Calculated properties

Calculations on a free-standing 0.37 nm thick (010) film of Ni2Si (Pnma) (conduction along [001] at 300 K, 2 atomic planes thick) with RPBE on rescaled r2SCAN geometries (remark: not checked against measurements) yield a G_ball/W of 5.01 G₀/nm, a ballistic conductance normalised to cross-sectional area of 1.03 ×10¹⁵ S/m², a (G_bal/A)/(G_bal/A)_bulk of 1.75 and a relative conductivity σ/σ_bulk (constant-τ approximation, same τ for both) of 1.47.
Calculations on a free-standing 3.08 nm thick (111) film of Rh (Fm-3m) (14-atomic-layer slab, ordered O adsorption on the top side at a coverage of 8 × 10¹⁴ atoms/cm², conduction along [10-1] at 300 K) with RPBE on rescaled r2SCAN geometries (remark: not checked against measurements) yield a ballistic conductance per width G/W at -0.2 eV relative to the Fermi level of 63.4 G₀/nm, a ballistic conductance per width G/W at -0.1 eV relative to the Fermi level of 63.0 G₀/nm, a ballistic conductance per width G/W at +0.1 eV relative to the Fermi level of 58.7 G₀/nm and a ballistic conductance per width G/W at +0.2 eV relative to the Fermi level of 58.8 G₀/nm.
Calculations on a free-standing 1.2 nm thick (10-10) film of TaSi2 (P6222) (17 atomic layers, both faces Si-terminated and cut 0.66 Å above the next Si layer, 300 K, current along [0001]) with RPBE on rescaled r2SCAN geometries (remark: not checked against measurements) yield a ballistic conductance per width G/W at -0.2 eV relative to the Fermi level of 2.52 G₀/nm, a ballistic conductance per width G/W at -0.1 eV relative to the Fermi level of 4.09 G₀/nm, a ballistic conductance per width G/W at +0.1 eV relative to the Fermi level of 5.81 G₀/nm and a ballistic conductance per width G/W at +0.2 eV relative to the Fermi level of 4.81 G₀/nm.
Calculations on a free-standing 0.44 nm thick (101) film of Al3Zr (I4/mmm) (D0₂₃ structure, symmetric Al-terminated slab of 9 layers, cut 0.49 Å above the next Al atomic plane, T = 300 K, transport direction [010]) with r2SCAN (remark: not checked against measurements; the relaxation wasn't fully converged; magnetic here, unlike the bulk, perhaps spuriously; functionals differ widely on its moments) yield a ballistic conductance per width G/W at -0.2 eV relative to the Fermi level of 3.45 G₀/nm, a ballistic conductance per width G/W at -0.1 eV relative to the Fermi level of 3.30 G₀/nm, a ballistic conductance per width G/W at +0.1 eV relative to the Fermi level of 3.46 G₀/nm and a ballistic conductance per width G/W at +0.2 eV relative to the Fermi level of 4.01 G₀/nm.
Calculations on a free-standing 1.28 nm thick (0001) film of WC (P-6m2) (9 atomic layers thick, W-terminated top and bottom, top side covered with 6.8 ordered O adatoms per nm², current in the [1-100] direction at 300 K) with r2SCAN (remark: not checked against measurements) yield a G_ball/W of 5.69 G₀/nm, a ballistic conductance normalised to cross-sectional area of 0.345 ×10¹⁵ S/m², a (G_bal/A)/(G_bal/A)_bulk of 1.31, a relative conductivity σ/σ_bulk (constant-τ approximation, same τ for both) of 1.28 and a ballistic conductance relative to the clean film along the same crystal direction of 0.876.
Calculations on a free-standing 0.85 nm thick (100) film of Mo2N (I4_1/amd) (conduction along [001] at 300 K, 4 atomic planes thick) with PBEsol + non-self-consistent spin-orbit coupling on rescaled r2SCAN geometries (remark: not checked against measurements) yield a ballistic conductance per width G/W at -0.2 eV relative to the Fermi level of 4.57 G₀/nm, a ballistic conductance per width G/W at -0.1 eV relative to the Fermi level of 4.13 G₀/nm, a ballistic conductance per width G/W at +0.1 eV relative to the Fermi level of 4.48 G₀/nm and a ballistic conductance per width G/W at +0.2 eV relative to the Fermi level of 5.65 G₀/nm.
Calculations on a free-standing 1.68 nm thick (100) film of PtSi (Pnma) ([010] transport at 300 K, 24 atomic layers, two Si-terminated surfaces with an as-cut outer Si–Pt interlayer distance of 0.96 Å) with RPBE on rescaled r2SCAN geometries (remark: not checked against measurements) yield a G_ball/W of 7.55 G₀/nm, a ballistic conductance normalised to cross-sectional area of 0.344 ×10¹⁵ S/m², a (G_bal/A)/(G_bal/A)_bulk of 0.808 and a relative conductivity σ/σ_bulk (constant-τ approximation, same τ for both) of 0.659.
Calculations on a free-standing 0.44 nm thick (10-10) film of Pt2Al3 (P-3m1) (4-atomic-layer slab, Al termination on both surfaces, 300 K, current ∥ [0001]) with PBEsol + non-self-consistent spin-orbit coupling on rescaled r2SCAN geometries (remark: not checked against measurements; very sensitive to the Fermi level) yield a ballistic conductance per width G/W at -0.2 eV relative to the Fermi level of 0.669 G₀/nm, a ballistic conductance per width G/W at -0.1 eV relative to the Fermi level of 0.460 G₀/nm, a ballistic conductance per width G/W at +0.1 eV relative to the Fermi level of 0.861 G₀/nm and a ballistic conductance per width G/W at +0.2 eV relative to the Fermi level of 0.848 G₀/nm.
Calculations on a free-standing 4.71 nm thick (010) film of ZrSi2 (Cmcm) (31 atomic layers, both faces Si-terminated and cut 2.14 Å above the next Zr layer, 300 K, current along [001]) with PBEsol + non-self-consistent spin-orbit coupling on rescaled r2SCAN geometries (remark: not checked against measurements) yield a ballistic conductance per width G/W at -0.2 eV relative to the Fermi level of 22.0 G₀/nm, a ballistic conductance per width G/W at -0.1 eV relative to the Fermi level of 22.9 G₀/nm, a ballistic conductance per width G/W at +0.1 eV relative to the Fermi level of 22.5 G₀/nm and a ballistic conductance per width G/W at +0.2 eV relative to the Fermi level of 24.3 G₀/nm.
Calculations on a free-standing 0.71 nm thick (111) film of Au (Fm-3m) (3-atomic-layer slab, ordered F adsorption on the top side at a coverage of 6.8 × 10¹⁴ atoms/cm², conduction along [10-1] at 300 K) with RPBE on rescaled r2SCAN geometries (remark: not checked against measurements) yield a G_ball/W of 5.46 G₀/nm, a ballistic conductance normalised to cross-sectional area of 0.582 ×10¹⁵ S/m², a (G_bal/A)/(G_bal/A)_bulk of 0.667, a relative conductivity σ/σ_bulk (constant-τ approximation, same τ for both) of 0.476 and a ballistic conductance relative to the clean film along the same crystal direction of 0.625.
With RPBE on rescaled r2SCAN geometries, we obtain for a free-standing 1.13 nm thick (100) film of HfN (Fm-3m) (conduction along [001] at 300 K, 5 atomic planes thick) (remark: not checked against measurements) a ballistic conductance per width G/W at -0.2 eV relative to the Fermi level of 12.8 G₀/nm, a ballistic conductance per width G/W at -0.1 eV relative to the Fermi level of 13.2 G₀/nm, a ballistic conductance per width G/W at +0.1 eV relative to the Fermi level of 13.0 G₀/nm and a ballistic conductance per width G/W at +0.2 eV relative to the Fermi level of 13.4 G₀/nm.
Calculations on a free-standing 0.43 nm thick (11-20) film of Al3Ir (P6_3/mmc) (conduction along [1-100] at 300 K, 2 atomic planes thick) with PBEsol + non-self-consistent spin-orbit coupling on rescaled r2SCAN geometries (remark: not checked against measurements) yield a G_ball/W of 2.38 G₀/nm, a ballistic conductance normalised to cross-sectional area of 0.432 ×10¹⁵ S/m², a (G_bal/A)/(G_bal/A)_bulk of 1.66 and a relative conductivity σ/σ_bulk (constant-τ approximation, same τ for both) of 1.01.